Calculated properties

hydroxylated monoclinic HfO2(-111) with terminal and bridging OH densities of 2.3 and 2.3 nm⁻² respectively, band of the bend of OH bonded to two Hf (the highest in wavenumber of 7 such; one mode per cell) at the reacting site before the step O-H* + O-Hf(OH)3* → (O)2Hf(OH)2* + H2O (earlier: HfCl4 binds at O-H and loses Cl as HCl, then H2O replaces the grafted group's Cl with OH, releasing HCl (three times)), cell covering 1.3 square nanometres
functional: rev-vdW-DF2
remark: not checked against measurements
surface-normal component of the infrared intensity per cell: 0.8 km/mol

alpha-quartz silica (space group P3_221), (Ga_Si + H_i) complex, energetically preferred configuration in each charge state
functional: DD-r2SCAN
remark: not checked against measurements
relaxation volume in charge state +1 with the Fermi level at the valence band maximum: 8.3 Å³
relaxation volume of the defect with charge +1, electron chemical potential at the CBM: 29.0 Å³

isolated-molecule (gas-phase) reaction Ti(CH3CH(CH3)O)4 + N2H4 → Ti(CH3CH(CH3)O)3(NH2NH) + CH3CH(CH3)OH
functional: transition-state theory with Eckart tunneling on ωB97M-V//ωB97X-D3(BJ)
remark: this method missed its lab check on rates
log10 of the high-pressure-limit rate constant (cm³ molecule⁻¹ s⁻¹) at 100 °C: -20.7
log10 of the high-pressure-limit rate constant (cm³ molecule⁻¹ s⁻¹) at 200 °C: -19.6
log10 of the high-pressure-limit rate constant (cm³ molecule⁻¹ s⁻¹) at 300 °C: -18.8
log10 of the high-pressure-limit rate constant (cm³ molecule⁻¹ s⁻¹) at 400 °C: -18.2

aqueous cleavage of the Si-P bond of SiH2(OH)-PH2 (a cluster model of phosphorus-doped silicon) by water (helped by NH3), explicit solvation by 3 further H2O, 1 mol dm⁻³ etchant, by an associative mechanism
functional: ωB97M-V/SMD//B3LYP-D4
remark: this method missed its lab check
activation free energy at 25 °C (largest rise from the reactants or any earlier minimum): 52.0 kJ/mol
decadic logarithm of the Eyring–Polanyi rate per bond in s⁻¹ at 25 °C with etchant at 1 mol dm⁻³: 3.7
log10 of the bimolecular Eyring rate constant per bond (L mol⁻¹ s⁻¹, 25 °C, dilute limit): 3.7